{"compound": "MnTi2N2", "space_group": "P4/nmm", "system": "element: Ti", "method": "r2SCAN", "average Ti 2p3/2 screening shift [eV]": -0.24}